compound & functional & remark & result \\
\hline
Al0.9375Ga0.0625As/Ge on Ge(110) & HSE06 with spin–orbit coupling & this method failed a lab check: barrier for electrons & conduction band discontinuity ΔE_c (positive if higher in the second layer) -0.041 eV \\
In0.5625Al0.4375P/In0.25Al0.75As0.3125P0.6875 on GaAs(110) & HSE06 with spin–orbit coupling & - & conduction band discontinuity ΔE_c (positive if higher in the second layer) -0.042 eV; valence band discontinuity ΔE_v (positive if higher in the first layer) 0.009 eV; calculated band gap of the first layer 2.103 eV; calculated band gap of the second layer 2.070 eV \\
InxGa1−xP (x = 0.5625)/Al0.25Ga0.75As0.5P0.5 on GaAs(001) & HSE06 with spin–orbit coupling & - & conduction band discontinuity ΔE_c (positive if higher in the second layer) 0.112 eV; valence band discontinuity ΔE_v (positive if higher in the first layer) -0.139 eV; calculated band gap of the first layer 1.835 eV; calculated band gap of the second layer 1.807 eV \\
InxGa1−xN (x = 0.1875)/AlxGa1−xN (x = 0.5625) on GaN(0001) & HSE06 with spin–orbit coupling & - & conduction band discontinuity ΔE_c (positive if higher in the second layer) 1.215 eV; calculated band gap of the first layer 2.385 eV; calculated band gap of the second layer 4.217 eV \\
indium antimonide/MgSe1−xTex (x = 0.9375) on InSb(110) & HSE06 with spin–orbit coupling & this method failed a lab check: barrier for electrons & conduction band discontinuity ΔE_c (positive if higher in the second layer) 1.174 eV \\
HgxMg1−xSe (x = 0.6875)/MgS1−xTex (x = 0.375) on CdS0.125Se0.875(110) & HSE06 with spin–orbit coupling & - & conduction band discontinuity ΔE_c (positive if higher in the second layer) 1.732 eV; valence band discontinuity ΔE_v (positive if higher in the first layer) -0.032 eV; calculated band gap of the first layer 0.718 eV; calculated band gap of the second layer 2.417 eV \\
In0.5Al0.5P0.125Sb0.875/gallium antimonide on GaSb(001) & HSE06 with spin–orbit coupling & - & conduction band discontinuity ΔE_c (positive if higher in the second layer) -0.334 eV; valence band discontinuity ΔE_v (positive if higher in the first layer) -0.159 eV; calculated band gap of the first layer 1.082 eV; calculated band gap of the second layer 0.589 eV \\
Al0.375Ga0.625As0.625P0.375/In0.375Ga0.625As0.3125P0.6875 on GaAs(001) & HSE06 with spin–orbit coupling & - & conduction band discontinuity ΔE_c (positive if higher in the second layer) -0.207 eV; valence band discontinuity ΔE_v (positive if higher in the first layer) -0.061 eV; calculated band gap of the first layer 1.879 eV; calculated band gap of the second layer 1.611 eV \\
AlAs1−xPx (x = 0.75)/InxGa1−xP (x = 0.4375) on GaAs(001) & HSE06 with spin–orbit coupling & - & conduction band discontinuity ΔE_c (positive if higher in the second layer) 0.404 eV; valence band discontinuity ΔE_v (positive if higher in the first layer) -0.319 eV; calculated band gap of the first layer 1.870 eV; calculated band gap of the second layer 1.955 eV \\
AlAs1−xSbx (x = 0.5)/Al0.375Ga0.625As0.375Sb0.625 on InAs0.4375P0.5625(001) & HSE06 with spin–orbit coupling & - & conduction band discontinuity ΔE_c (positive if higher in the second layer) -0.043 eV; valence band discontinuity ΔE_v (positive if higher in the first layer) -0.376 eV; calculated band gap of the first layer 1.497 eV; calculated band gap of the second layer 1.079 eV \\
GaAs0.1875P0.8125/AlP on AlP(001) & HSE06 with spin–orbit coupling & - & conduction band discontinuity ΔE_c (positive if higher in the second layer) -0.598 eV; valence band discontinuity ΔE_v (positive if higher in the first layer) 0.749 eV; calculated band gap of the first layer 2.100 eV; calculated band gap of the second layer 2.250 eV \\
In0.6875Al0.25Ga0.0625As/indium arsenide on InAs(001) & HSE06 with spin–orbit coupling & - & conduction band discontinuity ΔE_c (positive if higher in the second layer) -0.305 eV; valence band discontinuity ΔE_v (positive if higher in the first layer) -0.053 eV; calculated band gap of the first layer 0.658 eV; calculated band gap of the second layer 0.300 eV \\